Computed values

crystal	symmetry	case	functional	remark	result
rhombohedral Bi2MgTe4	R-3m, #166	free holes	HSE06 + SOC	-	Seebeck coefficient (1e+18 cm⁻³ doping, 300 K) 399 μV K⁻¹; Seebeck coefficient (1e+19 cm⁻³ doping, 300 K) 222 μV K⁻¹; Seebeck coefficient (1e+20 cm⁻³ doping, 300 K) 98 μV K⁻¹; Seebeck coefficient (1e+21 cm⁻³ doping, 300 K) 74 μV K⁻¹
Al4GeO8	C2/m	-	r²SCAN	without LO-TO splitting	highest phonon wavenumber at q = 0 (without LO–TO splitting) 910 cm⁻¹
orthorhombic LaRhO3	-	free holes	r2SCAN + SOC	The undoped crystal's own electrons and holes change the coefficient by 10 μV/K or more up to 10¹⁸ per cm³ at 600 K and up to 10¹⁹ at 900 K, and the second set's often at heavier doping and lower temperature too. Those values, of which some even have their sign reversed, hang on the gap, and on giving electrons and holes the same relaxation time. r2SCAN usually makes a gap too narrow. HSE06 gives these bands a gap of 2.12 eV	maximum PF/τ at room temperature with a Seebeck coefficient of at least 100 μV/K in magnitude 7.4 ×10¹⁰ W/(m K² s)
rhombohedral MgTiF6	R-3, #148	conduction electrons	r2SCAN + SOC	The electrons are so heavy that they may hop rather than move in bands, which the calculation assumes	Seebeck coefficient (1e+18 cm⁻³ doping, 300 K) -902 μV K⁻¹; Seebeck coefficient (1e+19 cm⁻³ doping, 300 K) -703 μV K⁻¹; Seebeck coefficient (1e+20 cm⁻³ doping, 300 K) -505 μV K⁻¹; Seebeck coefficient (1e+21 cm⁻³ doping, 300 K) -306 μV K⁻¹